First-principles data

CCSD(T)//ωB97X-D3(BJ) run on electron-impact ion-pair formation from gas-phase WO2I2 giving WOI2⁺ and O⁻ (remark: not checked against measurements; some of this molecule's thresholds have a large triples correction) finished: thermochemical reaction threshold ΔE(0 K) = 13.77 eV
DD-PBE0 run on vacant O site in amorphous In–Zn oxide (In:Zn = 1:3) (remark: a learned potential made the glass; not checked against measurements; only 14 of 28 sites gave a value; in r2SCAN it would probably ionise first at most sites; a larger cell would probably lower r2SCAN's barrier at most sites) finished: σ over sites of the lowest single-hop barrier for vacancy migration, charge 0 = 0.53 eV
harmonic transition-state theory on r2SCAN+rVV10//rev-vdW-DF2 run on the reaction CHCN* → CH* + CN* on Mo(110) (remark: the same calculation in rev-vdW-DF2 missed its lab check on barriers) finished: log10 of the forward rate constant in s⁻¹ at 200 °C = 8.8, log10 of the forward rate constant in s⁻¹ at 300 °C = 9.6, log10 of the forward rate constant in s⁻¹ at 400 °C = 10.2, log10 of the backward rate constant in site⁻¹ s⁻¹ at 300 °C and unit coverages = -0.2
r2SCAN+rVV10 run on tetragonal (P42/nmc) ZrO2 with La on 6.25% of the cation sites and Ta on 6.25% of the cation sites, clamped to the polar phase's (001) plane at 0% biaxial strain, in its own lowest orientation, one quasi-random Zr28La2Ta2O64 cell finished: average QTAIM atomic charge of La = 2.16 e, average QTAIM atomic charge of Zr = 2.69 e, average QTAIM atomic charge of Ta = 3.00 e, average QTAIM atomic charge of O = -1.34 e
ωB97M-V//r2SCAN+rVV10 run on amorphous SiO2 with 4.1 OH per nm², reaction O-SiMe(OMe)2* + H2O → O-SiMe(OH)(OMe)* + MeOH (co-reactant's ligand exchange; following O-H* + SiMe(OMe)3 → O-SiMe(OMe)2* + MeOH; the grafted Si is bonded to one O of the surface), 1.45 nm² cell (remark: r2SCAN+rVV10 missed its lab check on barriers; one patch of a glass that a learned potential made) finished: Ea from the adsorbed state = 1.18 eV, transition state energy with respect to the isolated reactants = 0.71 eV, Eb,rev referenced to the adsorbed products = 0.92 eV
HSE06 on r2SCAN+rVV10 geometries run on freestanding Hf0.5Zr0.5O2 membrane with (001) faces and 3 cation layers, derived from the monoclinic P21/c polymorph, interleaved Hf and Zr atomic planes, adsorbate-free (remark: not checked against measurements) finished: total energy of the corresponding bulk phase relative to the bulk m-phase (P21/c) = 0.1 meV per cation
ωB97M(2)//PBE0-D3(BJ) run on the gas-phase reaction [ZnCl(OAc)]2 → 2 ZnCl(OAc) (remark: not checked against measurements) finished: enthalpy change of dissociation at 298 K = 113.2 kJ mol⁻¹
rev-vdW-DF2 run on AlCl4 adsorbate on the Al/Sc-terminated Al3Sc(111) facet (remark: this method missed its lab check; some starts fell apart, so it may be short-lived) finished: formation energy E_f with respect to solid aluminum and gaseous HCl and H2 = -5.92 eV
r2SCAN+rVV10 run on EtSH adsorbed on amorphous Al2O3 with 7.2 OH per nm², molecular adsorption, coverage 0.90 nm⁻² (remark: one small patch, and a learned potential made the glass; the surface is metastable, as it has a lower form) finished: E_def(surface) = 0.27 eV, molecular deformation energy on adsorption = 0.03 eV, ΔE_int of the deformed adsorbate and slab = -1.15 eV, non-local van der Waals contribution to the adsorption energy = -0.29 eV
r2SCAN on HSE06 geometries run on Si, manganese substitutional, charge +1, spin 1, about Td symmetry, nucleus: Mn with 4 Si at 2.48 to 2.49 Å, part of the defect and with the most spin (remark: transition-metal guests' couplings missed their lab check; may be spin-contaminated; the orbital term is left out, and may be large) finished: isotropic part of the manganese-55 hyperfine interaction = 58.4 MHz, uniaxial hyperfine parameter b of manganese-55 (defined by A∥ = a + 2b) = 0.00 MHz
GGA-PBEsol run on polar orthorhombic (Pca21) HfO2 with Sc on 12.5% of the cation sites and F on 6.25% of the anion sites, stress-free, one quasi-random Hf28Sc4O60F4 cell, uniform polarization reversal with the polar and spacer layers swapping roles (remark: not checked against measurements; another path to the same state is lower) finished: ferroelectric switching barrier = 108.2 meV per formula unit
scalar-relativistic r2SCAN run on pair of neutral Ag and Te atoms in vacuum, head-on approach along the lowest potential curve found, at the stated c.m. energy (remark: not checked against measurements) finished: apsis of the collision at 1 eV = 1.991 Å, apsis of the collision at 3 eV = 1.896 Å, apsis of the collision at 10 eV = 1.713 Å, apsis of the collision at 30 eV = 1.492 Å, apsis of the collision at 100 eV = 1.227 Å, apsis of the collision at 300 eV = 0.983 Å
RPBE on PBEsol geometries run on Al [Fm-3m], Au on Al's site at the 1/2⟨110⟩ edge dislocation, Burgers vector 1/2⟨110⟩, line along ⟨112⟩, glide plane (111), one defect per 9.8 Å of line (remark: the same calculation in r2SCAN missed its lab check) finished: defect–dislocation interaction energy, with attraction counted as positive = 0.12 eV
r2SCAN+rVV10 run on bare Ru(0001), band of the skeletal bend at CH bonded to two C and Ru (mixed with the skeletal bend at C bonded to two C and N; 2 modes per cell) at the reacting site after the step aniline → NHPh* + H* (aniline dissociates at a bond to H), 1.0 nm² cell (remark: the product may have lower forms) finished: share of the assigned vibration in the band = 44 %
ωB97M-V//ωB97X-D3(BJ) run on gas-phase ion-pair formation e⁻ + Mo(MeCp)(CO)(NO) → Mo(MeCp)(CO)⁺ + NO⁻ + e⁻ (remark: not checked against measurements) finished: thermochemical reaction threshold ΔE(0 K) = 9.13 eV
ωB97M-V//ωB97X-D3(BJ) run on the gas-phase dissociation BEt⁺ (rearranged) → B + C2H5⁺ (remark: not checked against measurements) finished: E_diss at 0 K = 3.32 eV